Simulation summary

DFT-r2SCAN run on Sn3Se4 (space group R-3m), neutral Se vacancy (6-fold site), 28-atom cell, Se-rich (remark: doubtful: it includes the strain energy of another functional's geometry) finished: defect formation energy = 1.18 eV
DFT-r2SCAN run on monoclinic Co₅NiAg₂ (space group No. 8), neutral Ag vacancy (V_Ag) (next to 2 Ag and 11 Co), 24-atom supercell, referenced to the pure elements (remark: doubtful: it includes the strain energy of another functional's geometry) finished: defect formation energy = 0.53 eV
DFT-PBEsol run on rhombohedral Ga₄Al₃P₃As₄ (space group No. 160), neutral interstitial P (Pᵢ), 42-atom supercell, referenced to the pure elements (remark: doubtful: it relaxed to a cell whose proportions differ from the given one's by over 8%) finished: defect formation energy = 2.67 eV
DFT-PBEsol run on tetragonal TaW₂Mo₄ (space group No. 107), neutral W vacancy (V_W) (8-fold site), 35-atom supercell, referenced to the pure elements finished: defect formation energy = 3.94 eV
DFT-HSE06 run on tetragonal CaCu₆As₂ (space group No. 123), neutral As vacancy (V_As), 36-atom supercell, referenced to the pure elements (remark: doubtful: it includes the strain energy of another functional's geometry) finished: defect formation energy = 1.01 eV
BEEF-vdW run on FeCo3 (space group R-3m), neutral Co vacancy (next to 12 Co), 36-atom cell, Fe-rich (remark: doubtful: it includes the strain energy of another functional's geometry) finished: defect formation energy = 1.68 eV
DFT-PBEsol run on triclinic Sn₅Ge₃Si₆ (space group No. 1), neutral Ge on the Si site (Ge_Si) (next to 1 Ge and 3 Sn), 28-atom supercell, referenced to the pure elements finished: defect formation energy = -0.12 eV
DFT-PBEsol run on monoclinic ordered In₀.₂₅Ga₀.₇₅As (space group No. 6), neutral As vacancy (V_As) (site 3 of 4), 32-atom supercell, referenced to the pure elements finished: defect formation energy = 2.44 eV
MACE-MPA-0 (machine-learned potential) run on cubic Nb₃Zn (space group No. 223), neutral C interstitial (Cᵢ), 32-atom cell, Zn-rich growth conditions finished: defect formation energy = 0.82 eV
PET-OMat-S (machine-learned potential) run on monoclinic Co₂Ni₃Al₂ (space group No. 12), neutral Ni vacancy (V_Ni) (next to 4 Al, 5 Co and 3 Ni), 28-atom supercell, referenced to the pure elements finished: defect formation energy = 1.66 eV
MACE-MPA-0 (machine-learned potential) run on rhombohedral CdZn₂S₃ (space group No. 160), neutral interstitial S (Sᵢ), 24-atom supercell, referenced to the pure elements (remark: doubtful) finished: defect formation energy = 1.52 eV
MACE-MPA-0 (machine-learned potential) run on Ge7S2SeTe4 (space group Cm), neutral Te interstitial, 42-atom cell, from the pure elements finished: defect formation energy = 1.04 eV
DFT-r2SCAN run on monoclinic ordered Sr₀.₂Ca₀.₈S (space group No. 12), neutral S vacancy (V_S) (next to 5 Ca and 1 Sr), 30-atom supercell, referenced to the pure elements finished: defect formation energy = 5.41 eV
DFT-PBEsol run on orthorhombic CaAg₄P₂ (space group No. 65), neutral P vacancy (V_P), 35-atom supercell, referenced to the pure elements finished: defect formation energy = 0.84 eV
DFT (LDA) run on Cu3P (space group P63cm), neutral Cu vacancy (site 3 of 4), 24-atom cell, P-rich (remark: doubtful: it includes the strain energy of another functional's geometry) finished: defect formation energy = 0.37 eV
MACE-MPA-0 (machine-learned potential) run on rhombohedral CdZnSSe (space group No. 160), neutral Zn vacancy (V_Zn) (site 2 of 4), 48-atom supercell, referenced to the pure elements finished: defect formation energy = 2.76 eV